formula; symmetry; system; theory; remark; result
uncovered (0001) face of ruthenium; -; Cl atom (bonded to Si, and to Ru of the surface) of intact adsorbed SiMe3Cl, surface concentration Γ = 0.99 nm⁻²; r²SCAN+rVV10; at best metastable, as a reacted form is lower; "r(Cl-Si) 2.14 angstrom; Cl–Ru bond length to the surface 2.54 angstrom; height relative to the topmost heavy atom of the surface before adsorption 2.6 angstrom"
diamond cubic Si; Fd-3m; Te on Si's site next to interstitial Cl, charge +1, C1 but nearly Cs symmetry; PBEsol at r²SCAN's lattice; may depend on the cell's size and k-points; length of the defect's Cl-Si bond 2.102 angstrom